Task: estimate the DFT (r2SCAN) result for orthorhombic BaPbO3.
Answer: elastic constant (C11) 205 GPa, elastic constant (C12) 65.5 GPa, elastic constant (C13) 78.4 GPa, elastic constant (C22) 197 GPa, elastic constant (C23) 79.5 GPa and elastic constant (C33) 208 GPa

Q: What does r²SCAN+rVV10 give for KNp2Se6 (Immm, No. 71)?
A: The reflectance (450 nm) is 25 %, the reflectance (550 nm) is 23 %, the reflectance (633 nm) is 21 % and the reflectance (650 nm) is 21 %.

Task: estimate the DFT (r2SCAN) result for Hf4CN2 (C2/m).
Answer: interband ε2 (0.5 eV) 28, interband ε2 (0.75 eV) 28, interband ε2 (1 eV) 24, interband ε2 (1.25 eV) 20, interband ε2 (1.5 eV) 16 and interband ε2 (2 eV) 15

Task: estimate the DFT (r2SCAN) result for PdPt2Cu (R-3m).
Answer: absorption of a small sphere in water (400 to 700 nm) 15 μm²/μm³ and absorption of a small sphere in water (700 to 1350 nm) 2.8 μm²/μm³

Q: What does DFT (r2SCAN) give for Ca3AgAu2 (Cmmm, No. 65)?
A: The bulk modulus is 50 GPa.

Q: What does DFT (r2SCAN) give for BaTi6O13 (P-1, No. 2)?
A: The electron mass (at 8° from b) is 3.3 m_e, the electron mass (at 27° from the normal to the bc plane) is 6.8 m_e and the electron mass (at 18° from the normal to the ab plane) is 14 m_e.

Task: estimate the r²SCAN+rVV10 result for C2H4CuN8O2 (P-1, No. 2).
Answer: bulk modulus 39 GPa

Q: What does DFT (r2SCAN) give for HfTaN (C2/m, No. 12)?
A: The absorption of a small sphere in water (400 to 700 nm) is 16 μm²/μm³ and the absorption of a small sphere in water (700 to 1350 nm) is 4.7 μm²/μm³.

Task: estimate the DFT (r2SCAN) result for UCo4B (P6/mmm, No. 191).
Answer: states at the Fermi level 1.02 per eV per atom

Q: What does r²SCAN shifted to the HSE06 gap give for La(HSO4)3 (P63, No. 173)?
A: The refractive index at long wavelengths is 1.57, the electronic permittivity is 2.45, the refractive index at 589 nm is 1.57, the birefringence at long wavelengths is 0.011, the birefringence at 589 nm is 0.011 and the Abbe number is 91.

Q: What does hybrid DFT (HSE06) give for K2UO2Br4 (C2/m, No. 12)?
A: The computed band gap is 3.46 eV.

Q: What does r²SCAN+rVV10 give for La3SbSe2 (Immm, No. 71)?
A: The states at Fermi level with spin-orbit coupling is 0.49 per eV per atom.

Q: What does DFT (r2SCAN) give for Cs2Cu(SeO3)2 (C2/m, No. 12)?
A: The electron effective mass is 16.00 electron masses.

Task: estimate the DFT (r2SCAN) result for Mg3Pt12Si (P4/mmm, No. 123).
Answer: states at the Fermi level per eV per atom of its element (Pt 5d) 0.85 and states at the Fermi level per eV per atom of its element (Si 3p) 0.14

Task: estimate the r²SCAN+U result for CsRbNpO4 (I4mm, No. 107).
Answer: electrons per atom (filled shells, Cs 5p) 5.9, band centre from the valence band top (filled shells, Cs 5p) -7.13 eV, electrons per atom (filled shells, Rb 4p) 5.9, band centre from the valence band top (filled shells, Rb 4p) -9.84 eV, electrons per atom (filled shells, Np 6d) 1.7 and band centre from the valence band top (filled shells, Np 6d) -3.07 eV

Task: estimate the DFT (r2SCAN) result for La2AgIn2 (C2/m, No. 12).
Answer: mean Bader basin volume (La) 26.5 Å³, mean Bader basin volume (Ag) 26.9 Å³ and mean Bader basin volume (In) 32.8 Å³